Simulation summary

compound & system & functional & remark & transition-state energy relative to the separated reactants [eV] & activation barrier from the adsorbed state [eV] & reaction energy with the products still adsorbed, referenced to the separated reactants [eV] & reaction energy from the separated reactants to the separated products [eV] \\
\hline
SiOCH, modeled as methylated amorphous SiO$_2$ with 2.8 Si-CH$_3$ and 1.4 OH per nm² & reaction [C4H9O3P]H* + Ru(EtCp)2 → [C4H9O3P]Ru(EtCp)* + EtCpH (Ru(EtCp)2 = bis(ethylcyclopentadienyl)ruthenium) at a full inhibitor layer of butylphosphonic acid (bound by BuPO3H2 + OH* → PC4H10O3* + H2O; 0.7 per nm²), A = 1.45 nm² per cell & HSE06-D3(BJ)//r2SCAN+rVV10 & not checked against measurements; one patch of a glass that a learned potential made; the slab may have a lower form & 1.25 & 2.26 & 0.26 & 1.53 \\